HSE06 run on monoclinic hafnium oxide in No. 14, F–Ba complex (F_O–Ba_Hf), in its lowest form at each charge (remark: its two charges lie on unlike sites or axes; a charge isn't stable at this strain; not checked against measurements) finished: transition level above the valence band top at +2% biaxial strain in the (001) plane (-1/-3) = 5.637 eV